First-principles data

HSE06 (on a learned potential's structures, which DFT didn't relax again where its forces were small, with any size correction from that potential's own relaxations, and in HSE06's lattice) run on Mn5O8 (space group C2/m), ion: Cu, by: interstitial, directions: 3 finished: HSE06 3D percolation barrier for interstitial Cu migration = 0.89 eV